{"compound": "AgPdSbTe3", "space_group": "Pnma", "method": "r2SCAN+rVV10", "D(EF) [per eV per atom]": 0.15}
{"compound": "Mg3Cu7Si4", "space_group": "C2/m", "method": "r2SCAN", "Fermi-level DOS projected onto Cu 3d orbitals (per eV per Cu atom)": 0.092, "Fermi-level DOS projected onto Si 3p orbitals (per eV per Si atom)": 0.44}
{"compound": "CuPt3O6", "space_group": "Cmmm", "method": "HSE06", "magnitude of the largest Cu magnetic moment within atomic spheres [Bohr magnetons]": 0.78, "magnitude of the largest O magnetic moment within atomic spheres [Bohr magnetons]": 0.11}
{"compound": "C20H20AsF6O4S8", "space_group": "P-1", "method": "r2SCAN+rVV10", "E_f [eV/atom]": -0.37}
{"compound": "RhF4 (rhodium tetrafluoride)", "space_group": "Cmmm", "method": "r2SCAN+rVV10", "volume per atom [Å^3/atom]": 12.3}
{"compound": "Li3SrCuN2", "space_group": "I4_1md", "method": "r2SCAN + SOC", "valence-band spin splitting Δv [meV]": 0.00, "magnitude of the conduction-band spin splitting [meV]": 11, "k-linear conduction-band spin-splitting coefficient [eV Å]": 0.52}
{"compound": "MgZrPd4Zn2", "space_group": "P4/mmm", "method": "r2SCAN", "remark": "metallic, and in good metals electrons carry most of the heat", "bulk modulus divided by modulus of rigidity": 5.17, "speed of sound (longitudinal) [km s⁻¹]": 4.44, "transverse acoustic velocity [km s⁻¹]": 1.74, "mean acoustic wave velocity [km s⁻¹]": 1.98, "Debye temperature (ΘD) [K]": 236, "minimum lattice thermal conductivity κ_min [W/m-K]": 0.71}
{"compound": "Y4IrGe8", "space_group": "Pmm2", "method": "r2SCAN", "Im ε_inter at ħω = 0.5 eV": 81, "Im ε_inter at ħω = 0.75 eV": 53, "Im ε_inter at ħω = 1 eV": 34, "Im ε_inter at ħω = 1.25 eV": 23, "Im ε_inter at ħω = 1.5 eV": 17, "Im ε_inter at ħω = 2 eV": 14}
{"compound": "V4NiAuC2", "space_group": "P-6m2", "method": "r2SCAN", "net magnetic moment μ [μ_B/atom]": 0.03}
{"compound": "Y2RuPt3Al4", "space_group": "P-4m2", "method": "r2SCAN", "energy width ΔE of the hyperbolic window [eV]": 0.00, "⟨ε2^inter⟩ (800–2500 nm)": 34}
{"compound": "C15H10CsNO5", "space_group": "P2_1", "method": "HSE06", "calculated bandgap energy [eV]": 3.11}
{"compound": "(NH4)2Fe3(P2O7)2·2H2O", "space_group": "P2_1/c", "method": "r2SCAN+U+rVV10", "convex hull distance ΔE_hull [meV/atom]": 0.0, "density ρ [g/cm³]": 2.81}